Computed values

Ti4MoAl3 (I4/mmm), (114) surface; r²SCAN; work function Φ: 4.46 eV
CsCl-type LaIn (Pm-3m), (110) surface; r²SCAN; work function Φ: 2.97 eV
B2 YIr (Pm-3m), (111) surface; r²SCAN; work function Φ: 3.45 eV
ScNi (Cmcm), (010) surface, no spin; r²SCAN; work function Φ: 3.23 eV
C14 Laves phase ThTc2, (0001) surface; r²SCAN; work function Φ: 2.65 eV
ZrNbOs2 (Fm-3m), (211) surface; r²SCAN; work function Φ: 3.85 eV
YPd2Ga2 (I4/mmm), (1 0 3) surface; r²SCAN; work function Φ: 4.29 eV
hcp Tc, (20-21) surface; r²SCAN; work function Φ: 4.66 eV; vs observed: Tc (P63/mmc): work function = 4.58 eV (polycrystal)